DFT results

With r²SCAN, we obtain for W-site vanadium (6-fold site) in W2Mo4C5Si (P3m1, trigonal) (doped with 16.7% vanadium) a density of states within about 0.4 eV of the Fermi energy of 0.346 states/eV per atom.

Calculations on intermetallic Sc2IrAg (P4/mmm, tetragonal) with HSE12s yield a density of states within about 0.4 eV of the Fermi energy of 0.460 states/eV per atom.

Calculations on Si-site As (site 3 of 5) in W3Mo2Si10 (tungsten molybdenum silicide) (I4/mmm, tetragonal) (doped with 5% arsenic) with GGA-PBEsol yield a density of states within about 0.4 eV of the Fermi energy of 0.168 states/eV per atom.

With HISS, we obtain for the neutral Pt vacancy (next to 12 Mo) in intermetallic WMo8Pt3 (P2/m, monoclinic) (24-site supercell) a density of states within about 0.4 eV of the Fermi energy of 0.674 states/eV per atom.